When La:Hf₀.₅Zr₀.₅O₂ in the antipolar Pbca phase, 6.25 cation% La, with compensating V_O on 1.56% of O sites (in-plane cell vectors of the polar phase's (001) plane scaled by -3% biaxial strain, own orientation of lowest energy, one special quasi-random Hf₁₅Zr₁₅La₂O₆₃ cell) is calculated with HSE06 on r2SCAN+rVV10 geometries (remark: not checked against measurements), the highest occupied state relative to that of the polar Pca2_1 film (anion alignment) is -0.09 eV and the CBO with respect to the polar Pca21 film, aligned at the anions is -0.20 eV. We ran optB88-vdW//rev-vdW-DF2 on the reaction OH* → H* + O* on Si-terminated ZrSi2(021) (axes c < a < b) (remark: not checked against measurements) and found that its energy change of the surface reaction, each species adsorbed on its own is -0.68 eV. We ran r2SCAN+rVV10 on the etch step (*Si)(*SiH)2SiH + CF3(g) → (*Si)(*SiH)2Si• + CHF3(g) (CF3• taking H) on Si(110), with one H on each top Si atom (1.25 nm² cell) (remark: so low a frequency is only rough) and found that its lower limit for the imaginary reaction-coordinate frequency of the activated complex is 170 cm-1. We ran r2SCAN+rVV10 on HNMe2 adsorbed on GaN(0001), with OH on three in four of the top Ga atoms and H2O on the rest (coverage 0.95 per nm², reacted: C2H8N (with H from the surface, unbound)) (remark: not checked against measurements; the slab has an unscreened polarization field; the surface is metastable, as it has a lower form; other products may be lower) and found that its reactive chemisorption energy, gas-phase reference (negative = exothermic) is -1.20 eV.